Calculated properties

titanium trialuminide [I4/mmm, #139], vanadium at the aluminum position, most favorable crystallographically distinct site by RPBE on r2SCAN geometries (remark: not checked against measurements) -> solution energy of V relative to bulk V and bulk Al 0.77 eV
polar orthorhombic (Pca21) Hf0.5Zr0.5O2 with La on 6.25% of the cation sites, Gd on 6.25% of the cation sites and compensating vacancies on 3.12% of the O sites, stress-free, one quasi-random Hf14Zr14La2Gd2O62 cell by HSE06 (remark: not checked against measurements) -> a 5.291 Å, b-axis length 5.106 Å, unit-cell edge c 5.161 Å